DFT results

Zr3Ir in C2, Cu substituting for Ir, 1 in 8 by r2SCAN+rVV10 → near-Fermi-level density of states (DOS, window half-width ≈ 0.4 eV) 1.082 states/eV per atom
Na2Li2RuO4 in C2/m, Pt substituting for Li, 1 in 6 by r2SCAN meta-GGA (remark: not the ground state) → a-axis length 10.89 Å, unit-cell parameter b 3.142 Å, c 7.645 Å, average of the 4 shortest interatomic distances from the doping site 2.301 Å, relative change in volume per atom 3.328 %
MgIn$_{2}$ in #15, (001)-oriented surface, 20.6 Å film by HSE06 hybrid DFT → calculated band gap 0.00 eV
CdGeN$_{2}$, (010)-oriented film, about 14 Å thick (on the ordered crystal's own axes), with Hg for the outermost Cd by HSE06 hybrid DFT → electron affinity (EA) 4.40 eV
ScCuGe in P-62m by WC → near-Fermi-level density of states (DOS, window half-width ≈ 0.4 eV) 0.233 states/eV per atom
AgAu$_{5}$Cu in #44 by PET-OMat-S (machine-learned potential) → modulus of rigidity (Hill average) 16.45 GPa, modulus of elasticity (Hill average) 47.30 GPa, frequency of the highest optical mode at Γ in the computed cell 148.4 cm⁻¹, Poisson's ratio (Voigt–Reuss–Hill average) 0.438, longitudinal sound velocity v$_{l}$ (polycrystalline) 3.047 km/s, speed of sound (shear waves, polycrystal) 1.013 km/s
ZrNiGe in P4/nmm, As substituting for Ge, 1 in 8 by r2SCAN meta-GGA → near-Fermi-level density of states (DOS, window half-width ≈ 0.4 eV) 0.517 states/eV per atom
Nb$_{2}$MoNi in #123, (110)-oriented surface, 9.1 Å film by r2SCAN meta-GGA → mean NN distance 2.592 Å, z$_{max}$ − z$_{min}$ of the slab's atomic positions 6.720 Å, smallest interatomic separation 2.516 Å